Simulation summary

With r2SCAN+U shifted to the HSE06 gap, we obtain for V2CuRa2F12 (P1, No. 1) a n(0) of 1.58, an ion-clamped dielectric constant of 2.49, a refractive index at 589 nm of 1.60, a double refraction at long wavelengths of 0.034, a Δn at 589 nm of 0.048 and a constringence of 35.